Computed values

rhombohedral KNbO3 (R3m, #160); GGA-PBE; mean electronic dielectric constant ε∞: 5.130; long-wavelength index of refraction (isotropic average): 2.265; linear birefringence (e-ray index minus o-ray index): -0.124 [experiment: KNbO3 (Amm2): electronic permittivity = 4.69, refractive index = 2.3; KNbO3 (orthorhombic, Amm2): size of the birefringence = 0.1789 (single crystal, at 532 nm)]
ordered SrTe0.75Se0.25 (Pm-3m, #221); GGA-PBEsol; mean electronic dielectric constant ε∞: 6.056; long-wavelength index of refraction (isotropic average): 2.461; linear birefringence (e-ray index minus o-ray index): 0.000
ordered ZnTe0.25Se0.75 (P-43m, #215); GGA-PBEsol (remark: doubtful); mean electronic dielectric constant ε∞: 7.993
Rb2Mg2Br3I3 (P-6m2, #187); GGA-PBEsol; mean electronic dielectric constant ε∞: 3.361; long-wavelength index of refraction (isotropic average): 1.833; linear birefringence (e-ray index minus o-ray index): 0.000